Compound  Space group  System  Method  Remark  Result
Y2Pd2In  P4/mbm  (100) surface, 11.5 Å film  HISS  doubtful  density of states within about 0.2 eV of the Fermi energy 0.439 states/eV per atom
GaIn$_3$NAs$_3$  #8  (010) surface, t$_{film}$ = 10.1 Å  PET-OMat-S (machine-learned potential)  -  surface energy 0.35 J m-2
Al$_3$Fe$_2$Mn  #123  (101) surface, t$_{film}$ = 10.8 Å  PBEsol  -  mean nearest-neighbour distance 2.416 Å; film thickness (nucleus to nucleus) 9.768 Å; minimum atomic pair distance r$_{min}$ 2.358 Å
Al$_8$Ru$_3$FeTi$_4$  #215  -  MACE-MPA-0+D3(BJ) (machine-learned potential)  -  volume 14.0 Å^3/atom
Sc3CoIn2  P4/mmm  neutral Co interstitial, 24-atom cell  HISS  -  density of states within about 0.4 eV of the Fermi energy 0.266 states/eV per atom; spin polarization near the Fermi level 21.92 %; total spin magnetic moment of the cell 4.413 μB; maximum spin magnetic moment on a single atom 1.812 μB
Sn$_3$Ge$_2$Si  #119  (100) surface, H-passivated thin film, t = 6.5 Å  HSE06  -  electron affinity 3.22 eV
ilmenite-type NbLiO$_3$  #148  Rh$_{Nb}$, substituted fraction x = 1/8  TASK  -  total spin magnetic moment of the cell 2 μB; maximum spin magnetic moment on a single atom 1.117 μB
CdI2-type ZrTe$_2$  -  Sr$_{Zr}$, substituted fraction x = 1/9  r2SCAN  doubtful  density of states within about 0.4 eV of the Fermi energy 0.273 states/eV per atom